Computed values

Te2SO7 (space group Pmn2_1) by r2SCAN+D4 → crystal density 4.61 g/cc, decomposition energy ΔE_d (compound minus competing phases) -47 meV/atom; vs observed: density = 4.61 g/cm³ (calculated from X-ray cell)
K2Te (space group Fm-3m) by r2SCAN+rVV10 → crystal density 2.55 g/cc, cohesive energy E_c 2.65 eV/atom; vs observed: density = 2.51 g/cm³ (fluorite, X-ray), cohesive energy = 2.52 eV per atom (heats of formation)
Mn2TaTi4Si (space group I4/mcm) by r2SCAN meta-GGA → crystal density 6.71 g/cc, decomposition energy ΔE_d (compound minus competing phases) 101 meV/atom, cohesive energy E_c 4.96 eV/atom, density of states at the Fermi level 0.86 per eV per atom
SnNi3C (space group Pm-3m) by r2SCAN meta-GGA → crystal density 8.90 g/cc, decomposition energy ΔE_d (compound minus competing phases) 165 meV/atom, cohesive energy E_c 4.91 eV/atom, density of states at the Fermi level 0.22 per eV per atom
Zr2NiAs2 (space group P63/mmc) by r2SCAN meta-GGA → crystal density 7.41 g/cc, decomposition energy ΔE_d (compound minus competing phases) -33 meV/atom, cohesive energy E_c 5.50 eV/atom, density of states at the Fermi level 0.16 per eV per atom
Ni2Na2O4I (space group P-1) by r2SCAN meta-GGA → crystal density 4.42 g/cc, decomposition energy ΔE_d (compound minus competing phases) 45 meV/atom, cohesive energy E_c 3.94 eV/atom, density of states at the Fermi level 0.12 per eV per atom
BeNi2Si (space group Imma) by r2SCAN meta-GGA → crystal density 6.52 g/cc, cohesive energy E_c 4.93 eV/atom, density of states at the Fermi level 0.466 per eV per atom
AuMgCa (space group Pnma) by DFT (PBE) → crystal density 6.02 g/cc, cohesive energy E_c 2.82 eV/atom, density of states at the Fermi level 0.51 per eV per atom
BeSmHS2 (space group P6_3mc) by r2SCAN meta-GGA → crystal density 4.60 g/cc
CoLaO3 (space group P-1) by r2SCAN+U → crystal density 7.11 g/cc, decomposition energy ΔE_d (compound minus competing phases) -29 meV/atom; vs observed: CoLaO3 (perovskite, R-3c): density = 7.3 g/cm³ (from unit-cell volume)
Ir4ErB4 (space group P4_2/nmc) by DFT (PBE) → crystal density 15.04 g/cc, decomposition energy ΔE_d (compound minus competing phases) 43 meV/atom, density of states at the Fermi level 0.40 per eV per atom
PdK2I2Br4 (space group C2/m) by r2SCAN+rVV10 → crystal density 4.40 g/cc, decomposition energy ΔE_d (compound minus competing phases) 22 meV/atom, cohesive energy E_c 2.70 eV/atom
PdCsBr3 (space group P6_3/mmc) by r2SCAN+rVV10 → crystal density 5.19 g/cc, decomposition energy ΔE_d (compound minus competing phases) 37 meV/atom, cohesive energy E_c 3.01 eV/atom
In2CrTe3S (space group Pmmn) by r2SCAN meta-GGA → crystal density 4.98 g/cc, decomposition energy ΔE_d (compound minus competing phases) 135 meV/atom, cohesive energy E_c 3.05 eV/atom, density of states at the Fermi level 0.02 per eV per atom
NbBF8 (space group P2/c) by r2SCAN meta-GGA → crystal density 2.71 g/cc, decomposition energy ΔE_d (compound minus competing phases) 53 meV/atom, cohesive energy E_c 5.12 eV/atom
SnNi2Gd2 (space group Immm) by r2SCAN meta-GGA → crystal density 9.02 g/cc, decomposition energy ΔE_d (compound minus competing phases) 27 meV/atom, cohesive energy E_c 4.67 eV/atom, density of states at the Fermi level 0.61 per eV per atom